1. monoclinic IrPt2NiSi4 in Pm: SevenNet-0 (machine-learned potential) softest optical mode frequency at q = 0 (negative if unstable) 46.99 cm⁻¹
2. hexagonal MoPt in P-6m2, -3% biaxial strain in the (0001) plane: MEAM (force field) softest optical mode frequency at q = 0 (negative if unstable) 80.07 cm⁻¹
3. trigonal Cd2SSe in P3m1, -3% biaxial strain in the (0001) plane: MACE-MPA-0 (machine-learned potential) softest optical mode frequency at q = 0 (negative if unstable) 34.86 cm⁻¹
4. orthorhombic MgZnSeTe in Pmm2: PBEsol softest optical mode frequency at q = 0 (negative if unstable) 53.41 cm⁻¹